DFT results

Formula, System, Functional, Remark, d_min(Ta–Ta) [Å], Longest Ta–Ta bond [Å], Ta(surface)-O(adsorbate) bond distance [Å]
bare (110)-oriented tantalum surface, "surface Ta atom (bonded to 10 Ta, and to O of the adsorbate; 0.1 Å above the adsorbate-free surface's top heavy atom; one of 3 alike) beside reacted N2O (split into N2 (on Ta) and O (on Ta)), coverage 0.81 per nm²", r2SCAN+rVV10, other products may be lower, 2.78, 3.50, 2.06